Computed values

compound; space group; system; functional; remark; result
orthorhombic VTiSi2; Cmmm; -; PET-OMAD-S (machine-learned potential); -; lowest zone-center optical phonon frequency (negative if imaginary) 42.84 1/cm
ZrS2; -; sheet, +1.5% uniaxial strain along a shortest lattice vector, other dimensions held; DFT (PBE); -; lowest zone-center optical phonon frequency (negative if imaginary) 139.9 1/cm
trigonal Al2Ru; P-3m1; -; PET-OMAD-S (machine-learned potential); -; lowest zone-center optical phonon frequency (negative if imaginary) 170.1 1/cm
Al2PAs; R3m; -; DFT (PBEsol); -; "lowest zone-center optical phonon frequency (negative if imaginary) 85.15 1/cm; average high-frequency dielectric constant 8.903"
rhombohedral Li2SnWO6; R3; -; PET-OMat-S+D3(BJ) (machine-learned potential); -; lowest zone-center optical phonon frequency (negative if imaginary) 158.7 1/cm
tetragonal Ba3ZrPb2O9; P4/mmm; -; DFT (PBEsol); -; lowest zone-center optical phonon frequency (negative if imaginary) 51.27 1/cm
monoclinic Ta2Ru2NiCo3; C2/m; -; MACE-MPA-0 (machine-learned potential); -; lowest zone-center optical phonon frequency (negative if imaginary) 47.93 1/cm
Nb3WMo3; R3m; -; PET-OMAD-S (machine-learned potential); -; lowest zone-center optical phonon frequency (negative if imaginary) 38.21 1/cm
trigonal MoSnSi; P3_212; biaxially strained by -3% in the (0001) plane, cell otherwise fixed; DFT (PBEsol); -; lowest zone-center optical phonon frequency (negative if imaginary) 117.4 1/cm
rutile TiO2; P4_2/mnm; -; DFT-LDA; -; lowest zone-center optical phonon frequency (negative if imaginary) 110.3 1/cm
rhombohedral ThP2C; R-3m; -; DFT (r2SCAN); -; lowest zone-center optical phonon frequency (negative if imaginary) -305.3 1/cm
tetragonal Ba2SnPbO6; P4/mmm; -; DFT (PBEsol); -; lowest zone-center optical phonon frequency (negative if imaginary) 73.63 1/cm
cubic Li2NaBi; Fm-3m; -; SCAN; doubtful; lowest zone-center optical phonon frequency (negative if imaginary) 156.7 1/cm
SrZrPd4Ga4; P4mm; -; PET-OMat-S (machine-learned potential); -; lowest zone-center optical phonon frequency (negative if imaginary) 26.31 1/cm
tetragonal Ge9Si; I-4m2; +3.6% [001]/[100] shear strain; PET-MAD-S 1.6 (machine-learned potential); -; lowest zone-center optical phonon frequency (negative if imaginary) 60.06 1/cm
monoclinic AgCuGeS3; Cm; -; DFT (PBE); -; lowest zone-center optical phonon frequency (negative if imaginary) 41.36 1/cm
tetragonal MnFe; P4/mmm; -; MACE-MPA-0 (machine-learned potential); -; lowest zone-center optical phonon frequency (negative if imaginary) 78.92 1/cm
cubic EuB6; Pm-3m; -; DFT (r2SCAN); -; lowest zone-center optical phonon frequency (negative if imaginary) 149.4 1/cm
hexagonal ScAl3C3; P6_3/mmc; +1.5% (0001) biaxial strain; PET-OMAD-S (machine-learned potential); -; lowest zone-center optical phonon frequency (negative if imaginary) 60.74 1/cm
zinc-blende GaAs; F-43m; +0.75% (110) biaxial strain; GFN1-xTB (tight binding); -; lowest zone-center optical phonon frequency (negative if imaginary) 206.6 1/cm
tetragonal In3GaSe4; I422; -; PET-OMAD-S (machine-learned potential); -; lowest zone-center optical phonon frequency (negative if imaginary) -46.52 1/cm
PbSnO2Te; I4mm; -; SevenNet-l3i5 (machine-learned potential); -; lowest zone-center optical phonon frequency (negative if imaginary) 29.10 1/cm
tetragonal PbTi2SnO6; P4/mmm; under 3 GPa pressure; DFT (PBE); -; lowest zone-center optical phonon frequency (negative if imaginary) -176.3 1/cm
θ-CuGa2; -; -1.5% (001) biaxial strain; DFT (PBEsol); -; lowest zone-center optical phonon frequency (negative if imaginary) 70.22 1/cm